Calculated properties

We ran r²SCAN on tetragonal InZnHfSc(110) surface [P4mm, no. 99] (8.9 Å film) and found that its mean distance to the nearest neighbour is 2.871 Å, its distance between the film's outermost nuclei is 7.183 Å and its shortest distance between two atoms is 2.723 Å.
When orthorhombic Pb₄SrSe₅(010) surface [Immm, no. 71] (9.2 Å film) is calculated with r²SCAN, the mean distance to the nearest neighbour is 3.013 Å, the distance between the film's outermost nuclei is 6.152 Å and the shortest distance between two atoms is 2.958 Å.
We ran r²SCAN on monoclinic Ni₈Ir₂Fe(100) surface [C2/m, no. 12] (12.3 Å film) and found that its mean distance to the nearest neighbour is 2.454 Å, its distance between the film's outermost nuclei is 11.54 Å and its shortest distance between two atoms is 2.418 Å.
When orthorhombic AlGa₃InP₅(100) surface [Imm2, no. 44] (7.8 Å film) is calculated with GGA-PBEsol, the mean distance to the nearest neighbour is 2.356 Å, the distance between the film's outermost nuclei is 6.480 Å and the shortest distance between two atoms is 2.318 Å.
We ran HSE on cubic TlFrCl₃(110) surface [Fm3̄m, no. 225] (7.8 Å film) and found that its mean distance to the nearest neighbour is 2.823 Å, its distance between the film's outermost nuclei is 6.794 Å and its shortest distance between two atoms is 2.504 Å.
When rhombohedral Bi₂SrLi₄(112̄0) surface [R3̄m, no. 166] (11.9 Å film) is calculated with HSE, the mean distance to the nearest neighbour is 2.851 Å, the distance between the film's outermost nuclei is 9.661 Å and the shortest distance between two atoms is 2.658 Å.
When rhombohedral ZnCd₄S₅(112̄0) surface [R3m, no. 160] (8.1 Å film) is calculated with HSE, the mean distance to the nearest neighbour is 2.428 Å, the distance between the film's outermost nuclei is 6.584 Å and the shortest distance between two atoms is 2.268 Å.
We ran r²SCAN on orthorhombic MoTa₃(100) surface [Pmma, no. 51] (6.9 Å film) and found that its mean distance to the nearest neighbour is 2.759 Å, its distance between the film's outermost nuclei is 4.614 Å and its shortest distance between two atoms is 2.732 Å.
When monoclinic MoMg₃N₄(100) surface [C2/m, no. 12] (9.0 Å film) is calculated with HSE, the mean distance to the nearest neighbour is 1.942 Å, the distance between the film's outermost nuclei is 6.937 Å and the shortest distance between two atoms is 1.838 Å.
When rhombohedral Al₄Rh₃(0001) surface [R3̄m, no. 166] (6.7 Å film) is calculated with r²SCAN, the mean distance to the nearest neighbour is 2.499 Å, the distance between the film's outermost nuclei is 4.971 Å and the shortest distance between two atoms is 2.486 Å.
When monoclinic PtBa₆S₅(010) surface [C2/m, no. 12] (6.7 Å film) is calculated with HSE, the mean distance to the nearest neighbour is 3.124 Å, the distance between the film's outermost nuclei is 4.344 Å and the shortest distance between two atoms is 3.107 Å.
We ran HSE on tetragonal Al₂GaIn₂Sb₅(100) surface [I4̄m2, no. 119] (8.9 Å film) and found that its mean distance to the nearest neighbour is 2.706 Å, its distance between the film's outermost nuclei is 7.548 Å and its shortest distance between two atoms is 2.637 Å.
We ran r²SCAN on tetragonal Pt₃Hf₂(001) surface [I4/mmm, no. 139] (7.3 Å film) and found that its mean distance to the nearest neighbour is 2.792 Å, its distance between the film's outermost nuclei is 5.886 Å and its shortest distance between two atoms is 2.755 Å.
When cubic Al₂CuPd(110) surface [Fm3̄m, no. 225] (12.7 Å film) is calculated with r²SCAN, the mean distance to the nearest neighbour is 2.561 Å, the distance between the film's outermost nuclei is 10.75 Å and the shortest distance between two atoms is 2.520 Å.
When orthorhombic CoLaGe₂(001) surface [Cmcm, no. 63] (10.5 Å film) is calculated with r²SCAN, the mean distance to the nearest neighbour is 2.579 Å, the distance between the film's outermost nuclei is 8.729 Å and the shortest distance between two atoms is 2.331 Å.
We ran r²SCAN on the (100) surface of TiNi5Cu2 [I4/mmm] (3.6 Å film) and found that its mean distance to the nearest neighbour is 2.377 Å, its distance between the film's outermost nuclei is 1.953 Å and its shortest distance between two atoms is 2.357 Å.